We ran LAK on r²SCAN geometries on an O vacancy (charge +1; the missing O was bonded to 3 In; nearest metals In at 2.0 Å, In at 2.3 Å, In at 2.4 Å, Ga at 3.3 Å and Ga at 3.7 Å) in low-density a-InGaZnO4 model with ρ = 4.75 g·cm⁻³ (remark: not checked against measurements; a learned potential made the glass; this form is never the stable one in HSE06) and found that its standard deviation of the full EPR spectrum due to In, Ga and H hyperfine splittings is 394.3 mT, its overall ESR hyperfine broadening from In, Ga and H nuclei (standard deviation σ, single dominant nucleus excluded) is 51.3 mT and its spin PR (fraction of the ~170-atom supercell) is 0.046.